- formation of the ZrO⁺/O⁻ ion pair in electron collisions with free ZrO$_2$ molecules: r²SCAN-D4//ωB97X-D3(BJ) (remark: not checked against measurements) 0 K thermochemical limit for the reaction 11.91 eV
- HfF$_4$ surface with (100) orientation, reaction Hf* + 4 F* + SiBr4(g) → Hf vacancy + HfF3Br(g) + SiFBr3(g) at a top Hf atom (originally bonded to 6 F), 1.52 nm² cell: r²SCAN+rVV10 (remark: this method missed its lab check on which materials etch) overall reaction energy per removed atom 3.27 eV
- amorphous InGaZnO$_4$ generated with a cooling rate of 3 K/ps, O atom (bonded to 1 Ga and 2 Zn; 3.08 Å from the defect) at an O vacancy (charge 0; the missing O was bonded to 1 In, 1 Ga and 2 Zn; nearest metals Ga at 1.5 Å, Zn at 1.5 Å, In at 2.2 Å, Zn at 2.5 Å and Zn at 3.6 Å): r²SCAN (remark: such values missed their lab check; a learned potential made the glass) ¹⁷O C_Q 4.13 MHz, electric field gradient asymmetry parameter 0.05
- non-crystalline SiO$_2$, reaction Si-O + H2 → Si-H + H-O of one molecule with one Si-O bond, at one 1.63 Å bond picked as typical, with the attacked Si bonded to 4 O, and the leaving O to 2 Si at an angle of 128° to the bond, at the transition state: r²SCAN+rVV10 (remark: a learned potential made the glass) ν$_{imag}$ (rest of the glass frozen) 951 1/cm, separation between the Si under attack and the departing O 1.87 Å, d(Si–H) between the attacked atom and the attacking atom from the molecule 1.68 Å, distance d(H–H) between the molecule's attacking atom and the atom being transferred 1.14 Å, interatomic distance between the departing O and the migrating H 1.12 Å